DFT-r2SCAN predicts that Sc2MgRh3 in P-3m1, no. 164 has a volume of 15.9 A^3/atom.

DFT-r2SCAN predicts that HfZrSi in P-62m, no. 189 has a real part of the dielectric function at 633 nm of -1.1 and an optical dielectric constant (imaginary part, 633 nm) of 31.